When V substituting for W (next to 2 S and 4 Se) in TaW3S5Se3 (space group Pm) (1 in 6) is calculated with r2SCAN+D3(BJ), the density of states within about 0.4 eV of the Fermi level is 0.261 states/eV per atom.
We ran HSE06 hybrid DFT on Ir8RhTi3 (space group P2/m, No. 10) and found that its density of states within about 0.4 eV of the Fermi level is 0.549 states/eV per atom.
We ran GAM on an Au atom occupying a Pd lattice site in Ga4Pd3Pt (space group R3, No. 146) (1 in every 12 substituted) and found that its density of states within about 0.4 eV of the Fermi level is 0.208 states/eV per atom.
We ran TM on iron indium selenide (space group I-42m, No. 121) and found that its density of states within about 0.4 eV of the Fermi level is 0.202 states/eV per atom, its spin polarisation near the Fermi level is -87.98 % and its largest spin moment on one atom is 3.239 μB.
We ran HSE06 hybrid DFT on ZrPd6Bi (space group P4/mmm) and found that its density of states within about 0.4 eV of the Fermi level is 0.322 states/eV per atom.
We ran r2SCAN+rVV10 on Zr substituting for Pt in PtCoO2 (space group R-3m) (1 in 7) and found that its density of states within about 0.4 eV of the Fermi level is 0.284 states/eV per atom.
We ran r2SCAN+SOC on a Rh atom occupying a Pt lattice site in L12 Pt3Ti (1 in every 24 substituted) and found that its density of states within about 0.4 eV of the Fermi level is 0.527 states/eV per atom.
When PtTaTiS6 (space group P1, No. 1) is calculated with r2SCAN+D3(BJ) (remark: doubtful: the cells may differ in a second way, such as a distortion that only some of them made, so their differences needn't come from the stated change), the density of states within about 0.4 eV of the Fermi level is 0.417 states/eV per atom.
We ran HSE06 hybrid DFT on Hf5Sc3N8 (space group R-3m, No. 166) and found that its density of states within about 0.4 eV of the Fermi level is 0.214 states/eV per atom.
We ran SG4 on Ni2Co2RuSi10 (space group I4/mmm, No. 139) and found that its density of states within about 0.4 eV of the Fermi level is 0.303 states/eV per atom.
When a B atom occupying a N lattice site in Hf4CN (space group I4_1md, No. 109) (1 in every 6 substituted) is calculated with r2SCAN meta-GGA, the density of states within about 0.4 eV of the Fermi level is 0.455 states/eV per atom.
When a Bi atom occupying an As lattice site in Sc4AsSb3 (space group Cmmm, No. 65) (1 in every 4 substituted) is calculated with r2SCAN meta-GGA, the density of states within about 0.4 eV of the Fermi level is 0.168 states/eV per atom.
When Ag3Zn4 (space group I4/mmm, No. 139) is calculated with DFT (PBEsol) (remark: doubtful: it relaxed to a cell whose proportions differ from the given one's by over 8%), the density of states within about 0.4 eV of the Fermi level is 0.234 states/eV per atom.
When Ti4Zr3N7 (space group R-3m, No. 166) is calculated with SCAN+rVV10, the density of states within about 0.4 eV of the Fermi level is 0.371 states/eV per atom.
When a neutral Ti vacancy (14-fold site) in Ti6CoGa2 (space group P-62m) (27-atom cell) is calculated with r2SCAN meta-GGA, the density of states within about 0.4 eV of the Fermi level is 1.076 states/eV per atom.
When Nb substituting for Mo (next to 4 S and 2 Se) in Mo2V2S3Se5 (space group Pm) (1 in 4) is calculated with rVV10, the density of states within about 0.4 eV of the Fermi level is 0.607 states/eV per atom, the spin polarisation near the Fermi level is -1.76 %, the net spin moment of the cell is 0.778 μB and the largest spin moment on one atom is 0.282 μB.
We ran DFT (PBEsol) on a Pb atom occupying an Al lattice site (site 3 of 3) in Al5Ru6Nb (space group C2/m, No. 12) (1 in every 10 substituted) and found that its density of states within about 0.4 eV of the Fermi level is 0.614 states/eV per atom.
When Ni substituting for Ru in Sc3Ru2Cu (space group P4/mmm) (25% Ni) is calculated with r2SCAN meta-GGA, the density of states within about 0.4 eV of the Fermi level is 0.554 states/eV per atom.
When PbY13As7Sb7 (space group R3, No. 146) is calculated with optB88-vdW, the density of states within about 0.4 eV of the Fermi level is 0.230 states/eV per atom.
We ran vdW-DF3-opt2 on Ag2AuPt (space group Pmm2, No. 25) and found that its density of states within about 0.4 eV of the Fermi level is 0.384 states/eV per atom.
When Li2CaZrAs4 (space group P4mm) is calculated with r2SCAN meta-GGA, the density of states within about 0.4 eV of the Fermi level is 0.243 states/eV per atom.
When GaAl11Pt16Ca8Si4 (space group Imm2, No. 44) is calculated with r2SCAN+D3(BJ)-ATM, the density of states within about 0.4 eV of the Fermi level is 0.440 states/eV per atom.
We ran r2SCAN+rVV10 on AlB2-type vanadium diboride (space group P6/mmm, No. 191) and found that its density of states within about 0.4 eV of the Fermi level is 0.369 states/eV per atom.
We ran HSE06 hybrid DFT on a neutral Sr vacancy in Ga4CuIr3Sr2 (space group P-4m2, No. 115) (supercell of 30 atoms) and found that its density of states within about 0.4 eV of the Fermi level is 0.357 states/eV per atom.